DFT results

[r2SCAN+rVV10] shorted FeCAP made of (001)-oriented Pca21 Hf0.5Zr0.5O2 and W(110) electrodes, 8 cation planes thick, ordered alloy, bcc W strained to fit the film, abrupt single-domain model, polarization counted from cubic fluorite, with 1/2 O removed and 1/2 F added for each outermost cation at its top interface, polarized away from the top interface, at the interface that the polarization points away from (remark: not checked against measurements): distance between the film's outermost cation plane and the first electrode plane = 3.00 Å, electrode rumpling (first atomic layer) = 0.32 Å, net Bader charge on the half of the electrode adjacent to the interface = 1.63 e/nm², mean Bader charge on the outermost fluorine atoms of the film = -0.78 e, mean Bader charge on the outermost oxygen atoms of the film = -1.28 e, largest outward offset of the film's F from its terminal cation layer = 1.46 Å
[transition-state theory on r2SCAN+rVV10] amorphous SiO2 with 4.1×10¹⁴ OH/cm², reaction O-H* + HfCpCl3 → O-HfCl3* + CpH (HfCpCl3 = trichloro(cyclopentadienyl)hafnium) at a full inhibitor layer of acetic acid (bound by AcOH + OH* → C2H3O2* + H2O; 3.4 per nm²), 1.45 nm² cell, gas at 10 Pa (remark: not checked against measurements; one patch of a glass that a learned potential made; the slab has a lower form; with estimated vibrations): lg(A/s⁻¹) for the forward reaction of the adsorbed reactant, T = 250 °C = 13.2, lg(k/s⁻¹) for the reaction starting from the adsorbed state, 250 °C = -9.6
[HSE06-D3(BJ)//r2SCAN+rVV10] amorphous Si3N4 with 4.3 NH2 and 4.3 NH per nm², MoCl5 adsorbed on a full inhibitor layer of benzenethiol (bound by PhSH + NH2* → C6H5S* + NH3; 3.4 per nm²), 1.16 nm² cell (remark: not checked against measurements; one patch of a glass that a learned potential made; the slab has a lower form): E_ads of the molecule (negative = bound) = -0.63 eV
[PBEsol ΔSCF on r2SCAN+rVV10 geometries] a-HfO2 with OH coverage of 6.7 nm⁻², surface O atom (bonded to H and Hf, and to Mo of the adsorbate; 0.1 Å below the adsorbate-free surface's top heavy atom) beside intact adsorbed MoO2Cl2, coverage 0.84 per nm² (remark: its lab check passed, but had no case like this; one small patch, and a learned potential made the glass): O 1s XPS peak position on a binding-energy scale zeroed at the adsorbate-free surface's vacuum level and calibrated with one measured line = 536.16 eV, binding energy offset of the oxygen 1s photoemission peak from the substrate's own peak = 1.65 eV